Simulation summary

## ordered In0.25Ga0.25Al0.5N (I-4), -2.4% strain applied along the [100] axis
r2SCAN+D3(BJ)-ATM results
cell volume per atom: 11.6 Å^3/atom

## TiSi5C6 (P3m1)
SevenNet-0 (machine-learned potential) results
cell volume per atom: 10.9 Å^3/atom